Crystal, Space group, Functional, Remark, Magnetic moment [μB per atom]
SiB₂S₃, "Im3̄, No. 204", r2SCAN meta-GGA, -, 0.0
Bi₂O₃, "Iba2, No. 45", r2SCAN+rVV10, -, 0.0
La₃NaO₄, "Pm3̄m, No. 221", r2SCAN meta-GGA, -, 0.0
Pd₆K₈Se₁₃, "R3̄m, No. 166", r2SCAN meta-GGA, -, 0.0
V₂Cu₅O₈, "P1̄, No. 2", r2SCAN+U, the magnetic order is undecided, 0.1
BiTa₅O, "P4/mmm, No. 123", r2SCAN+rVV10, -, 0.0
ScSiB, "P6̄m2, No. 187", r2SCAN+rVV10, -, 0.0
hexagonal ReB2, P63/mmc, r2SCAN meta-GGA, -, 0.0